DFT results

Within LMBJ, scandium oxyfluoride (Pnma) is found to have a calculated minimum direct band gap of 6.726 eV. Within HSE06 hybrid DFT, Cd5S3Te2 (Imm2) is found to have a calculated minimum direct band gap of 1.104 eV and a harmonic average of the effective mass of holes over crystal directions of 0.447 m_0. cesium hydrosulfide (P21/m) was studied in evGW0@r2SCAN, where its calculated minimum direct band gap equals 5.912 eV. Lu2BiSbO6 (R3) was studied in SCAN0, where its calculated minimum direct band gap equals 5.187 eV.